formula	space group	method	result
CuLuCaTe3	P21/m	r2SCAN+rVV10	Lu quadrupolar coupling magnitude 192 MHz; highest nuclear quadrupole resonance frequency of lutetium 40.3 MHz; Cu-site V_zz -0.35 ×10²¹ V/m²; quadrupole asymmetry parameter for copper 0.75; Cu quadrupolar coupling magnitude 1.84 MHz; highest nuclear quadrupole resonance frequency of copper 1.00 MHz
TaScC	Pmmn	r2SCAN meta-GGA	Ta quadrupolar coupling magnitude 2268 MHz; highest nuclear quadrupole resonance frequency of tantalum 485 MHz; C-site V_zz -0.58 ×10²¹ V/m²; quadrupole asymmetry parameter for carbon 0.63
TiZrCa2As4	P2/m	r2SCAN meta-GGA	Ti quadrupolar coupling magnitude 7.40 MHz; highest nuclear quadrupole resonance frequency of titanium 1.59 MHz
K2TcI4Br2	C2/m	r2SCAN+rVV10	Tc quadrupolar coupling magnitude 7.05 MHz; highest nuclear quadrupole resonance frequency of technetium 1.14 MHz; Br-site V_zz 31.3 ×10²¹ V/m²; quadrupole asymmetry parameter for bromine 0.07; Br quadrupolar coupling magnitude 234 MHz; highest nuclear quadrupole resonance frequency of bromine 117 MHz
Al4Fe7Ge6	Im-3m	r2SCAN meta-GGA	Ge quadrupolar coupling magnitude 38.3 MHz; highest nuclear quadrupole resonance frequency of germanium 6.38 MHz
C21H14IN	P-1	r2SCAN+rVV10	I quadrupolar coupling magnitude 1802 MHz; highest nuclear quadrupole resonance frequency of iodine 540 MHz
CuZr2As3	P-4m2	r2SCAN meta-GGA	Cu quadrupolar coupling magnitude 29.4 MHz; highest nuclear quadrupole resonance frequency of copper 14.7 MHz
La2TiPt4Sn3	P-4m2	r2SCAN meta-GGA	Ti quadrupolar coupling magnitude 4.31 MHz; highest nuclear quadrupole resonance frequency of titanium 0.923 MHz
MnRh5B2	Immm	r2SCAN meta-GGA	B quadrupolar coupling magnitude 0.405 MHz; highest nuclear quadrupole resonance frequency of boron 0.204 MHz
C26H28Cl2CuN4O8	P-1	r2SCAN+rVV10	Cl quadrupolar coupling magnitude 25.6 MHz; highest nuclear quadrupole resonance frequency of chlorine 12.9 MHz
VTi4H10	I4/m	r2SCAN meta-GGA	V quadrupolar coupling magnitude 1.06 MHz; highest nuclear quadrupole resonance frequency of vanadium 0.226 MHz
Na2MgPb	P63/mmc	r2SCAN meta-GGA	Mg quadrupolar coupling magnitude 12.5 MHz; highest nuclear quadrupole resonance frequency of magnesium 3.76 MHz; Pb-site V_zz 7.65 ×10²¹ V/m²; quadrupole asymmetry parameter for lead 0.00
Ti3LaBa2O9	Cmmm	r2SCAN+U	La quadrupolar coupling magnitude 26.6 MHz; highest nuclear quadrupole resonance frequency of lanthanum 5.60 MHz
NpZnKO5	C2/c	r2SCAN meta-GGA	Zn quadrupolar coupling magnitude 5.10 MHz; highest nuclear quadrupole resonance frequency of zinc 1.47 MHz; Np-site V_zz -31.6 ×10²¹ V/m²; quadrupole asymmetry parameter for neptunium 0.16
Zn2PtPdLa	Imm2	r2SCAN meta-GGA	Pd quadrupolar coupling magnitude 46.6 MHz; highest nuclear quadrupole resonance frequency of palladium 13.3 MHz
ScMnGa	P63/mmc	r2SCAN meta-GGA	Mn quadrupolar coupling magnitude 49.4 MHz; highest nuclear quadrupole resonance frequency of manganese 14.7 MHz; Ga-site V_zz 8.33 ×10²¹ V/m²; quadrupole asymmetry parameter for gallium 0.17; Ga quadrupolar coupling magnitude 34.5 MHz; highest nuclear quadrupole resonance frequency of gallium 17.3 MHz
CuSb2	P-3m1	r2SCAN+rVV10	Sb quadrupolar coupling magnitude 152 MHz; highest nuclear quadrupole resonance frequency of antimony 45.6 MHz
Ga2CuNi5	Pbam	r2SCAN meta-GGA	Ga quadrupolar coupling magnitude 1.69 MHz; highest nuclear quadrupole resonance frequency of gallium 0.936 MHz
CrSr2O3Br	P4/nmm	r2SCAN+U+rVV10	Br quadrupolar coupling magnitude 32.7 MHz; highest nuclear quadrupole resonance frequency of bromine 16.4 MHz
AlNb2Ta8	P-1	r2SCAN meta-GGA	Al quadrupolar coupling magnitude 7.25 MHz; highest nuclear quadrupole resonance frequency of aluminum 2.17 MHz
InCu2Y3	P4/mmm	r2SCAN meta-GGA	In quadrupolar coupling magnitude 151 MHz; highest nuclear quadrupole resonance frequency of indium 25.1 MHz
AlZr2Sc3	Cmmm	r2SCAN meta-GGA	Al quadrupolar coupling magnitude 2.25 MHz; highest nuclear quadrupole resonance frequency of aluminum 0.605 MHz
PdNiAs	P4/nmm	r2SCAN meta-GGA	As quadrupolar coupling magnitude 36.3 MHz; highest nuclear quadrupole resonance frequency of arsenic 18.2 MHz
Y2AsO	Pmmn	r2SCAN meta-GGA	O quadrupolar coupling magnitude 0.560 MHz; highest nuclear quadrupole resonance frequency of oxygen 0.168 MHz